Computed values

## C4 Hf2 Nb1 Ta1 (space group C2/m), (001) biaxial strain, ε = +3%
DFT-PBEsol results
DOS near EF (about ±0.2 eV): 0.312 states/eV per atom
energy difference ΔE with respect to the unstrained lattice: 39.68 meV per atom
average in-plane normal stress (+ tensile, − compressive): 17.35 GPa

## Ge1 Sb1 Sc1 Se2 Te2 (space group I-4m2), uniaxial [001] strain of +2.4%
DFT-PBE results
remark: doubtful
DOS near EF (about ±0.2 eV): 0.192 states/eV per atom

## FeRhPtAl (space group Pmmm)
DFT-PBEsol results
DOS near EF (about ±0.2 eV): 0.821 states/eV per atom
⟨vF⟩: 2.834 10⁵ m/s
spin polarisation in the vicinity of the Fermi level: -69.65 %
maximum local spin moment: 2.990 Bohr magnetons

## TaV2 Laves phase (space group Fd-3m)
DFT-PBE results
DOS near EF (about ±0.2 eV): 1.285 states/eV per atom

## Al1 Ni1 Ru2 (space group Fm-3m), under 6 GPa
DFT-PBE results
DOS near EF (about ±0.2 eV): 1.097 states/eV per atom
⟨vF⟩: 2.806 10⁵ m/s

## ordered Hf0.5Ti0.5B (space group Pmc21), uniaxial [100] strain of +1%
DFT-PBEsol results
DOS near EF (about ±0.2 eV): 0.501 states/eV per atom
energy difference ΔE with respect to the unstrained lattice: 1.684 meV per atom
longitudinal stress in uniaxial tension (+) or compression (−): 4.668 GPa

## ZrTiSe2Te2, sheet
WC results
remark: doubtful
DOS near EF (about ±0.2 eV): 0.291 states/eV per atom

## Ga1 Ge2 Sb1 Te5 (space group P3m1)
DFT (LDA) results
DOS near EF (about ±0.2 eV): 0.299 states/eV per atom

## Ge2 Pb1 Si1 (space group P3m1)
WC results
DOS near EF (about ±0.2 eV): 0.143 states/eV per atom

## Li1 Rh1 (space group P-6m2), (0001) biaxial strain, ε = -1%
PBEsol+SOC results
DOS near EF (about ±0.2 eV): 0.744 states/eV per atom
⟨vF⟩: 4.243 10⁵ m/s

## Ti2SSe2Te (space group P3m1), -1.5% biaxial strain in the (0001) plane
rev-vdW-DF2 results
DOS near EF (about ±0.2 eV): 0.614 states/eV per atom
energy difference ΔE with respect to the unstrained lattice: 4.092 meV per atom
average in-plane normal stress (+ tensile, − compressive): -1.853 GPa

## Mo2 Rh1 Ru3 W2 (space group Pm)
DFT-PBEsol results
DOS near EF (about ±0.2 eV): 0.798 states/eV per atom

## epsilon-iron
WC results
DOS near EF (about ±0.2 eV): 1.141 states/eV per atom
⟨vF⟩: 3.917 10⁵ m/s

## tetragonal FeTe (space group P4/nmm)
DFT (LDA) results
DOS near EF (about ±0.2 eV): 0.671 states/eV per atom
⟨vF⟩: 3.292 10⁵ m/s
spin polarisation in the vicinity of the Fermi level: 29.99 %
maximum local spin moment: 2.352 Bohr magnetons
observed: ordered moment 2.3 μB (for Fe, approximate)

## C1 Hf1 N1 Nb1 (space group P4/mmm), lattice fixed to that of TiNbCN
DFT-PBE results
DOS near EF (about ±0.2 eV): 0.303 states/eV per atom
⟨vF⟩: 8.985 10⁵ m/s

## Li4AgInSn2 (space group R-3m), +1.5% uniaxial strain along [11-20]
DFT-PBE results
DOS near EF (about ±0.2 eV): 0.337 states/eV per atom
energy difference ΔE with respect to the unstrained lattice: 0.635 meV per atom
longitudinal stress in uniaxial tension (+) or compression (−): 0.757 GPa